DFT results

At the PBEsol level, H-type La2Si2O7 (ε_[010] = -0.8%, uniaxial) shows an E(ε) − E(0) of 0.390 meV atom⁻¹ and a longitudinal stress in uniaxial tension (+) or compression (−) of -1.218 GPa. According to PBEsol, Cs4HClBr2 [P2/m, #10] has a volume of 42 Å³/atom. At the HSE06 level, orthorhombic LaTaO4 (ε = +3% along [100], all other strain components zero) shows a theoretical direct band gap of 4.836 eV. At the LDA level, Al3Ga3S6TeSe2 [Cm, #8] shows a CBM effective mass of 0.22 m0. At the PBEsol+DMFT level, AlCo3 [Pm-3m, #221] (+3% biaxial strain parallel to (001), zero out-of-plane strain) shows a largest paramagnetic-state d-shell local moment at long times of 0.801 μ_B, a maximum instantaneous local moment of a d shell of 1.580 μ_B and a quasiparticle mass renormalization of 2.360. At the PBEsol level, Ga5AlP2As4 [Pmm2] shows a volume of 22 Å³/atom. At the SevenNet-l3i5 (machine-learned potential) level, Au2InSb [P4/mmm, #123] shows a G_Hill of 10.16 GPa, a Young's modulus E in the Hill approximation of 29.14 GPa, an elastic stiffness coefficient c11 of 88.07 GPa, an elastic stiffness coefficient c12 of 78.17 GPa, an elastic stiffness coefficient c13 of 57.47 GPa and an elastic stiffness coefficient c33 of 101.3 GPa. At the HSE06+D3 level, SiCl3 [R-3, #148] (under 1 GPa pressure) shows a theoretical direct band gap of 6.499 eV and a median optical excitation energy of 11.20 eV. According to LDA, SrIn2S4 [I422, #97] has an elastic stiffness coefficient c13 of 21.72 GPa, an elastic stiffness coefficient c33 of 115.9 GPa, an elastic stiffness coefficient c44 of 19.09 GPa, a Voigt-Reuss-Hill Poisson ratio ν_VRH of 0.268, an isotropic aggregate V_P of 4.059 km/s and a S-wave velocity of the polycrystalline material of 2.285 km/s. At the PBEsol level, LiZrPdAl [P-43m, #215] shows a formation energy of -0.5 eV per atom. According to WC, Nb7Co6 [R-3m, #166] has a density of states N(E) averaged over approximately E_F ± 0.4 eV of 1.099 states/eV per atom. According to TPSS, PtAg3 [Pm-3m, #221] (under 12 GPa pressure) has a volume of 15 Å³/atom.